{"compound": "Mg5Ag6Al", "space_group": "C2/m", "system": "neutral Mg-on-Ag antisite (next to 6 Ag, 2 Al and 6 Mg), 24-atom cell, from the pure elements", "method": "r2SCAN+D3(BJ)-ATM", "defect formation enthalpy ΔHf [eV]": 0.4}
{"compound": "Rb2AuCl", "space_group": "R-3m", "system": "neutral Cl vacancy (V_Cl), 28-atom cell", "method": "r2SCAN meta-GGA", "mean outward relaxation of the nearest neighbours around the defect [Å]": 0.135, "largest displacement magnitude among host-lattice atoms [Å]": 0.145}